{"formula": "dysprosium silver selenide DyAgSe2", "sg": "I41md, tetragonal", "xc": "r2SCANh", "remark": "4f moments left out", "net magnetization [μB per atom]": 0.0}
{"formula": "Gd-Co-Ga compound Gd4Co3Ga16", "sg": "P4/mmm, tetragonal", "case": "(103) surface", "xc": "r²SCAN", "γ_surf [J/m^2]": 1.3}
{"formula": "Cu2AgAsTe4", "sg": "I-42m, tetragonal", "xc": "Boltzmann equation in r2SCAN+rVV10", "remark": "without scattering by electrons", "κ_lat anisotropy (most conductive over least conductive direction) at T = 300 K in r2SCAN with a dispersion correction": 1.42, "vdW-corrected r2SCAN phonon thermal conductivity κph in the direction of poorest heat conduction at 300 K [W/mK]": 1.95, "average κL at 300 K (BTE, r2SCAN) [W/mK]": 2.50}
{"formula": "silicon diselenide", "sg": "P-3m1, trigonal", "xc": "HSE06+D3", "theoretical Eg^dir [eV]": 1.91, "crystal density [g/cm^3]": 5.11, "ΔE vs. competing phases [meV atom⁻¹]": 53, "experiment": "SiSe2 (Ibam): density 3.65 g/cm³"}
{"formula": "AgPS", "sg": "Pnma, orthorhombic", "xc": "HSE", "theoretical bandgap [eV]": 0.9}
{"formula": "magnesium zirconium nitride MgZr4N5", "sg": "R-3m, rhombohedral", "xc": "r²SCAN", "lowest plasma energy Ep over electric-field directions [eV]": 1.98, "Ep,mid/Ep,max of the three principal plasma energies": 1, "solar absorptance of a flat surface [%]": 28, "luminous transmittance in daylight (10 nm film) [%]": 83, "−Re(ε)/Im(ε) at a wavelength of 633 nm": 4.42, "optical reflectance for 633 nm light [%]": 89}
{"formula": "LaNb2Ge2", "sg": "I4/mmm", "xc": "r²SCAN", "enthalpy of formation [eV per atom]": -0.7}
{"formula": "Sc-Ni compound ScNi", "sg": "Pm-3m, cubic", "xc": "r2SCAN, from the optical spectrum", "conduction-electron plasma energy [eV]": 6.58}